First-principles data

| formula | space group | case | functional | remark | result |
|---|---|---|---|---|---|
| InGaZnO4 (amorphous, quench rate = 270 K/ps) | - | O atom (bonded to 2 In and 2 Ga; 2.46 Å from the defect) at an O vacancy holding two H (charge 0; as two H on metals; the missing O was bonded to 2 In and 1 Ga; nearest metals Ga at 1.8 Å, In at 2.3 Å, Zn at 2.8 Å, In at 2.9 Å and Zn at 3.5 Å) | DFT-r2SCAN | such values missed their lab check; a learned potential made the glass; includes a lasting rearrangement of the glass | nuclear quadrupole coupling constant C_Q of ¹⁷O 3.76 MHz; EFG tensor asymmetry 0.49 |
| clean (0001) surface of ruthenium | - | Cl atom (in ClTi; bonded to Ti) of the adsorbed product of the step TiCl2* → TiCl* + Cl* (earlier: TiCl4 dissociates at its bond to Cl, then the fragment gives Cl to the face), adsorbate coverage of 0.99 per nm² | r2SCAN ΔSCF on r2SCAN+rVV10 geometries | not checked against measurements; the product may have lower forms; a charge-transfer final state, so the main line may lie higher | Cl 2p3/2 BE shift (after adding the work function of the surface without adsorbates, reference: Cl attached to Ti in TiCl4 vapor) -3.06 eV; Cl 2p3/2 final-state shift (screening part only) vs. Ti-bonded Cl in TiCl4(g), after adding the adsorbate-free surface work function -1.80 eV |
| α-cristobalite SiO2(101) surface with 4.9 single silanol groups per nm² | - | N atom (in C4H11NSi; bonded to 2 C and Si; accepting an H bond from O) of the adsorbed product of the step O-SiMe2(NMe2)* + H → O-SiMe2(NMeCH2)* + H2 (earlier: SiMe2(NMe2)2 binds at O-H and loses NMe2 as HNMe2), adsorbate coverage of 0.61 per nm² | HSE06 ΔSCF on r2SCAN+rVV10 geometries | its lab check passed, but had no case like this; the product may have lower forms | N 1s core ionization energy (relative to the vacuum level of the surface with no adsorbate, calibrated using one experimental peak) 404.82 eV |
| HfO2 | Pca2_1, #29 | interstitial oxygen next to interstitial hydrogen, most favourable atomic arrangement for each defect charge | DFT-r2SCAN | not checked against measurements | relaxation volume in charge state +1 with the Fermi level at the valence band maximum 8.5 Å³; defect relaxation volume in charge state +1 at E_F = E_CBM 10.2 Å³; ∂E^f/∂ε_biax, (001) plane, tensile ε > 0, q = +1, E_F = VBM -79 meV/%; slope of defect formation energy vs. tensile strain, uniaxial stress along [100], charge +1, Fermi level at the valence band edge -49 meV/% |
| the reaction AlH(N(CH3)2)* → Al(N(CH3)2)* + H* on Mo(110) | - | - | harmonic transition-state theory on RPBE//rev-vdW-DF2 | a bond is so stretched that an adsorbate may be little more than its pieces | log10 of the forward rate constant in s⁻¹ at 200 °C 13.0; log10 of the forward rate constant in s⁻¹ at 300 °C 13.0; log10 of the forward rate constant in s⁻¹ at 400 °C 13.0 |
| (001)-(2×1) surface of Si, clean away from the reaction site | - | reaction Si2H5* → SiH2* + SiH3* (decomposition of an adsorbed fragment; the group's SiH3 moves to a surface Si atom that is three or more bonds from its site, and its Si atom bonds to a surface Si atom that is bonded to its site) at neighbouring atoms of two dimers in one row (Si-Si2H5 and Si-H), lateral cell area of 2.36 nm² | r2SCAN+rVV10 | a bare dimer is flat rather than buckled in some state; an unconfirmed saddle | Si-Si distance at the transition state (a bond that the reaction forms, shorter of two) 2.55 Å; Si-Si distance at the transition state (a bond that the reaction forms, longer of two) 3.92 Å; R(Si-Si) in the transition-state geometry, bond broken 2.57 Å; lower bound on the imaginary vibrational wavenumber of the transition state 268 cm^-1 |
| AlN in the flat-layer P6_3/mmc-type hexagonal structure (planarity imposed), 12.5% of cation sites occupied by Sc | - | fully relaxed Al42Sc6N48 supercell, one special quasi-random structure | DFT-r2SCAN | - | unit-cell parameter a 3.348 Å; c 4.190 Å |
| bare tungsten(110) | - | reaction Ru(tmm)(CO)3 → Ru(tmm)(CO)3* (between the inhibitors; Ru(tmm)(CO)3 = tricarbonyl(trimethylenemethane)ruthenium) at a full inhibitor layer of butanal (bound by butanal → C4H7O* + ½ H2; 4.0 per nm²), less one molecule per cell,, slab cell with a surface area of 1.48 nm² | r2SCAN+rVV10 | not checked against measurements; the inhibitors move aside, over an unknown barrier | reaction energy with the products still adsorbed, referenced to the separated reactants -2.45 eV |
| gaseous PtS | - | name: platinum monosulfide | ωB97M-V//ωB97X-D3(BJ) | - | S 3p character of the excess-electron orbital in the relaxed anion 59 %; Pt 5d character of the excess-electron orbital in the relaxed anion 37 %; contribution from outside the free atoms' occupied shells to the extra electron's orbital in the optimised anion 4 %; root-mean-square radius of the excess electron's orbital at the optimized anion geometry 1.8 Å |
| zinc-blende Si0.5Ge0.5 | - | manganese substitutional on silicon, atomically ordered alloy, global-minimum geometry for each charge state q | DFT-HSE06 | not checked against measurements | lowest principal value of the force dipole tensor at defect charge q = 0 (positive when it dilates the crystal) 0.8 eV; intermediate principal elastic dipole component, charge 0 (sign convention: positive = expansive) 1.5 eV; largest principal value of the elastic dipole tensor in charge state 0 (positive for lattice expansion) 8.8 eV |